Calculated properties

## OH/m-ZrO$_2$(001) (clean surface), associative (non-dissociative) adsorption at 0.93 nm⁻²
ωB97M-V//r2SCAN+rVV10 results
remark: not checked against measurements; the surface is metastable, as it has a lower form; a bond of the surface opens
adsorption energy (negative if bound): -2.40 eV

## N$_2$ on acac-precovered Ru(0001) (2.5 acac/nm²), 1.59 nm² cell, acac: acetylacetonate
RPBE//rev-vdW-DF2 results
remark: the same calculation in rev-vdW-DF2 missed its lab check on clean surfaces
adsorption energy (negative if bound): -0.01 eV

## Rh(acac)3 adsorbed on Rh(211) precovered with 0.6 CH3 per nm², 1.78 nm² cell, acac: acetylacetonate
optB88-vdW//rev-vdW-DF2 results
remark: the same calculation in rev-vdW-DF2 missed its lab check on clean surfaces
adsorption energy (negative if bound): -2.98 eV
change in adsorption energy from the clean surface (positive if weaker): 0.00 eV

## O$_2$ on Si-H- and NH-terminated β-Si$_3$N$_4$(0001) (6.0 and 6.0 per nm², respectively), associative (non-dissociative) adsorption at 0.67 nm⁻²
r2SCAN+rVV10 results
remark: not checked against measurements; at best metastable, as a reacted form is lower in r2SCAN+rVV10; a bond of the surface opens
adsorption energy (negative if bound): -1.84 eV